Simulation summary

With LDA, we obtain for Zn2Si2P3Sb in C2 (remark: doubtful) a mean electron effective mass of 0.26 electron masses.
Calculations on AlB4N5 in I-4m2 with LDA (remark: doubtful: it includes the strain energy of another functional's geometry) yield a formation energy of -1.43 eV per atom.
With r2SCAN, we obtain for BeCd2Te2Se in Cm a formation energy of -0.50 eV per atom.
With r2SCAN+rVV10, we obtain for MnTl12 in Im-3 a density of states within about 0.4 eV of the Fermi level of 0.500 states/eV per atom, a spin polarisation near the Fermi level of -10.07 % and a largest spin moment on one atom of 4.336 μB.